DFT results

Compound  Theory  Remark  Result
CH₃NH₂* → CH₃* + NH₂* on Ru(10-15)  rev-vdW-DF2  this method missed its lab check  barrier height from the adsorbed reactant to the transition state 1.68 eV; energy of the activated complex relative to the reactant in the gas phase 0.13 eV
the reaction CHC(O)CC(C)O* → CC(O)CC(C)O* + H* on Mo(321)  rev-vdW-DF2  this method missed its lab check  barrier height from the adsorbed reactant to the transition state 0.91 eV